Simulation summary

interstitial O in loosely packed, low-density amorphous InGaZnO4 (4.75 g/cm³), at a site where it rests at charge 0 as a peroxide ion, with O bonded to Ga at 1.84 Å, and O bonded to Zn at 1.90 Å, In at 2.18 Å, Fermi level at the conduction band minimum, against ½O2 by HISS (remark: a learned potential made the glass; not checked against measurements, and a related check on crystals missed; a single hole may be bound too weakly; one site in one model) → ΔEf (charge -1) -0.21 eV
CH3N(CH)CH3 adsorbed on Ir(111) by optB88-vdW//rev-vdW-DF2 (remark: the same calculation in rev-vdW-DF2 missed its lab check) → formation energy (gas-phase references: CH4, NH3, H2) 1.68 eV
NiCp adsorbed on Si-terminated NiSi2(111) by optB88-vdW//rev-vdW-DF2 (remark: the same calculation in rev-vdW-DF2 missed its lab check) → reaction energy of formation from solid nickel, gaseous CH4 and gaseous H2 4.64 eV
cyclo[C(O)CCHCHCHCHCHCH] adsorbed on Cu(111) by rev-vdW-DF2 (remark: this method missed its lab check) → formation energy (gas-phase references: H2O, CH4, H2) 10.74 eV
CH3N(CH2)CH2CHN(CH3)CH3 on Co/Si-terminated CoSi(100) by optB88-vdW//rev-vdW-DF2 (remark: the same calculation in rev-vdW-DF2 missed its lab check) → formation energy (gas-phase references: CH4, NH3, H2) 4.51 eV
interstitial O in amorphous Ga2O3, at a site where it rests at charge 0 as a peroxide ion, with O bonded to Ga at 1.88 Å, Ga at 2.15 Å, and O bonded to Ga at 1.98 Å, Ga at 2.08 Å, Fermi level at the conduction band minimum, against ½O2 by DFT-r2SCAN (remark: a learned potential made the glass; not checked against measurements, and a related check on crystals missed; a single hole may be bound too weakly; one site in one model) → ΔEf (charge -1) -0.62 eV
SiH2I adsorbed on Si-terminated PtSi(011) (axes b < a < c) by RPBE//rev-vdW-DF2 (remark: the same calculation in rev-vdW-DF2 missed its lab check) → formation energy (gas-phase references: SiH4, HI, H2) -1.23 eV
cyclo[C(CH2CH3)CH2CHCHCHCH] adsorbed on Mo(321) by optB88-vdW//rev-vdW-DF2 (remark: the same calculation in rev-vdW-DF2 missed its lab check) → formation energy w.r.t. CH4(g) + H2(g) 5.00 eV
near-interfacial V_O in an amorphous SiO2/InGaZnO4 bilayer, both layers amorphous, 6.4 Å into the amorphous InGaZnO4 from interface 1, at a site bonded to 1 Ga + 1 In + 1 Zn, Fermi level at the VBM of amorphous InGaZnO4, against O2 molecules by HISS (remark: one site in one model; a nearby site is lower; a lower state of another sort isn't counted; a lower structure may be missing; not checked against measurements) → ΔEf, charge state +2 -2.30 eV
near-interfacial V_O in an amorphous HfO2/In3GaZn2O8 bilayer, both layers amorphous, 0.1 Å into the amorphous HfO2 from interface 2, at a site bonded to 2 Hf + 1 Zn, Fermi level at the VBM of amorphous In3GaZn2O8, against O2 molecules by DFT-HSE06 (remark: one site in one model; not checked against measurements) → ΔEf, charge state 0 5.32 eV
interstitial F in amorphous In-Zn oxide (In:Zn = 2:1), at a site where it rests at charge -1 as a fluoride ion, with F bonded to Zn at 2.01 Å, In at 2.24 Å, Fermi level at the conduction band minimum, against ½F2 by DFT-r2SCAN (remark: a learned potential made the glass; not checked against measurements; one site in one model) → ΔEf (charge -1) -3.47 eV
interstitial chlorine in amorphous indium gallium zinc oxide (In:Ga:Zn = 3:2:1), at a site where it rests at charge -1 as a chloride ion, with Cl bonded to In at 2.66 Å, In at 2.75 Å, Fermi level at the conduction band minimum, against ½Cl2 by DFT-HSE06 (remark: a learned potential made the glass; not checked against measurements; one site in one model; includes a lasting rearrangement of the glass) → ΔEf (charge -1) 0.13 eV